Ag₃Mn₃VSe₈ (space group R-3m, No. 166), neutral native vanadium interstitial, 30-atom cell, chemical potentials of the pure elements
functional: r2SCAN+rVV10
remark: doubtful: it includes the strain energy of another functional's geometry
energy of formation: -1.52 eV

FePdNi₆ (space group P-6m2, No. 187), neutral Fe on the Ni site (site 1 of 2), 24-atom cell, chemical potentials of the pure elements
functional: DFT (r2SCAN)
remark: doubtful: it includes the strain energy of another functional's geometry
energy of formation: -0.25 eV

Ni₃Cu₃S₈ (space group R-3m, No. 166), neutral Cu on the Ni site, 28-atom cell, chemical potentials of the pure elements
functional: r2SCAN+rVV10
energy of formation: 1.11 eV

K2NaAg3C6N6 (space group P-31m), neutral K interstitial, 54-atom cell, from the pure elements
functional: DFT (r2SCAN)
energy of formation: -0.98 eV

Ti₂NbMo₅ (space group I4/mmm, No. 139), neutral Mo on the Nb site, 32-atom cell, chemical potentials of the pure elements
functional: AM05
remark: doubtful: it includes the strain energy of another functional's geometry
energy of formation: -0.02 eV

MgZnO2 (space group P2/m), neutral O vacancy (next to 1 Mg and 5 Zn), 32-atom cell, from the pure elements
functional: DFT (PBEsol)
energy of formation: 4.49 eV

In₃Ga₄AsSb₆ (space group P1, No. 1), neutral Ga on the In site (site 3 of 3), 28-atom cell, chemical potentials of the pure elements
functional: hybrid DFT (HSE06)
remark: doubtful: it includes the strain energy of another functional's geometry
energy of formation: -0.09 eV

MoSiC₂ (space group P1, No. 1), neutral Si on the Mo site (site 1 of 3), 24-atom cell, chemical potentials of the pure elements
functional: PET-OMAD-S (machine-learned potential)
energy of formation: 0.06 eV

Zr₃Ti₃NiSb₂ (space group P31m, No. 157), neutral Ni on the Sb site, 27-atom cell, chemical potentials of the pure elements
functional: DFT (r2SCAN)
energy of formation: 2.23 eV

Be₅Zn₅S₈Te₂ (space group Cm, No. 8), neutral Zn on the Be site (site 3 of 5), 40-atom cell, chemical potentials of the pure elements
functional: hybrid DFT (HSE06)
energy of formation: 0.28 eV

Hf₃Co₂NiSi₃ (space group P3m1, No. 156), neutral native Si interstitial, 36-atom cell, chemical potentials of the pure elements
functional: DFT (LDA)
remark: doubtful: it includes the strain energy of another functional's geometry
energy of formation: -1.54 eV

TaNi₆Ga (space group P4/mmm, No. 123), neutral Ni on the Ga site, 32-atom cell, chemical potentials of the pure elements
functional: optPBE-vdW
remark: doubtful: it includes the strain energy of another functional's geometry
energy of formation: 1.39 eV

HgAl₂SeTe₃ (space group P1, No. 1), neutral Te vacancy (site 1 of 3), 35-atom cell, chemical potentials of the pure elements
functional: DFT (PBEsol)
energy of formation: 1.91 eV

IrCuAl₂ (space group Fm-3m, No. 225), neutral Ir on the Cu site, 32-atom cell, chemical potentials of the pure elements
functional: DFT (PBEsol)
energy of formation: -1.57 eV

InGa₅Al₂Sb₈ (space group P1, No. 1), neutral Sb vacancy (site 2 of 8), 32-atom cell, chemical potentials of the pure elements
functional: DFT (PBEsol)
energy of formation: 2.17 eV

Ta2ReS5Se (space group Cm), neutral Ta vacancy, 36-atom cell, from the pure elements
functional: OFR2
remark: doubtful: it includes the strain energy of another functional's geometry
energy of formation: 6.72 eV